Q: What does r2SCAN meta-GGA give for an O atom (bonded to 2 In and 1 Zn; to 2 In and 2 Zn without the defect; 3.78 Å from the defect) at interstitial H (charge +1; as a hydroxyl; nearest metals Zn at 2.3 Å, Zn at 2.4 Å, Ga at 2.5 Å, In at 2.9 Å and In at 2.9 Å) in non-crystalline In–Ga–Zn oxide with [In]:[Ga]:[Zn] = 2:1:3 (remark: not checked against measurements; a learned potential made the glass; without the cell's charged background, about 0.2 eV higher per unit of positive charge; with the core hole its sign may differ)?
A: The initial-state O 1s core-level binding energy shift relative to the O average in the defect-free film is -0.36 eV and the initial-state contribution to the O 1s binding energy shift, referenced to the same atom with no defect present is -0.04 eV.

Task: estimate the CCSD(T)//ωB97X-D3(BJ) result for the gas-phase ion-pair formation e⁻ + TaClBr2 → TaClBr⁺ + Br⁻ + e⁻ (remark: not checked against measurements; a ground state's spin is unsure).
Answer: thermochemical onset at 0 K 8.47 eV

Task: estimate the PBEsol on HSE06 geometries result for the point defect V_{Sn} in tetragonal rutile tin(IV) oxide (charge -1, spin 1/2, about C1 symmetry, nucleus: Sn with 6 O at 2.00 to 2.26 Å, 3.07 Å from the atom with the most spin) (remark: the state is in doubt; the isotropic part lacks core polarization).
Answer: a_iso(¹¹⁹Sn) 58.9 MHz and A_dip(¹¹⁹Sn) (A∥ = A_iso + 2A_dip) -2.40 MHz

Q: What does r2SCAN meta-GGA give for Ge_{Si}-N_{i} in diamond cubic elemental silicon (Fd-3m) (Cs-symmetric defect, net charge +1)?
A: The shortest defect bond length d_N-Si from a single-k-point calculation in the 64-site supercell is 1.696 Å and the net integrated spin magnetization is 0 μ_B.